{"formula": "ferroelectric orthorhombic HfO2", "case": "H_{i}-C_{O}, charge 0, spin 1/2, on the O site with 3 Hf at a mean 2.10 Å, about C1 symmetry, nucleus: Hf with 6 O at 2.05 to 2.27 Å and 1 C at 2.27 Å, 2.27 Å from the atom with the most spin", "xc": "DD-PBE0 on HSE06 geometries", "remark": "this charge is never the stable one; the electron may be partly the host's own; the isotropic part lacks core polarization", "isotropic ¹⁷⁷Hf hyperfine coupling a [MHz]": 71.3, "axial ¹⁷⁷Hf hyperfine coupling b (A∥ = a + 2b) [MHz]": 7.53}